| formula | symmetry | case | functional | remark | result |
|---|---|---|---|---|---|
| orthorhombic Ta2TiSi6(001) surface | C222 | t_film = 19.7 Å | GGA-PBE | - | vacuum work function 4.1 eV |
| trigonal GaP (gallium(III) phosphide) | P3m1 | substitutional Zn on the Ga site (ZnGa), site fraction 1/18 | GGA-PBEsol | doubtful | substitutional energy 0.8 eV |
| B2 GaIr(110) surface | - | t_film = 4.3 Å | PET-OMat-S (machine-learned potential) | - | γ_surf 1.4 J m-2 |
| Al4P3As | I212121 | - | GGA-PBE | - | total (electronic + ionic) dielectric constant 11 |
| PtPdSi2 | Pmc21 | - | r2SCAN+SOC | - | density of states N(E) averaged over approximately E_F ± 0.2 eV 0.234 states/eV per atom |
| monoclinic Cs3P2Br7Cl2 | Cm | - | r²SCAN | - | average distance between each Cl atom and its closest neighbour 2.277 Å; average distance between each Br atom and its closest neighbour 2.533 Å |
| α-quartz germania(0001) surface | - | t_film = 5.6 Å | LDA | - | VBM depth below vacuum 8.3 eV |
| trigonal Al2InP2As(11-20) surface | P3m1 | t_film = 10.0 Å | r²SCAN | doubtful: it includes the strain energy of another functional's geometry | γ_surf 0.8 J m-2 |
| NiSi | - | (100) film, about 8 Å thick | LDA | - | vacuum work function 5.0 eV |
| NbMo2 | Fmmm | (100) surface, 7.9 Å film | LDA | - | density of states N(E) averaged over approximately E_F ± 0.2 eV 1.041 states/eV per atom |
| Cs2Mg2Br2ClI3 | Pm | - | GGA-PBEsol | - | electron effective mass m* 0.29 m_e |
| monoclinic TiZrHf2N4 | P2/m | substitutional Sn on the Ti site (SnTi), site fraction 1/4 | GGA-PBE | - | substitutional energy 6.3 eV |